Computed values

r2SCAN gives Sm$_{5}$Ru$_{2}$ (C2/c) (remark: 4f moments left out) a magnetic moment per atom of 0.00 μ_B/atom.
r2SCAN gives InSbSe (Pm) a magnetic moment per atom of 0.00 μ_B/atom.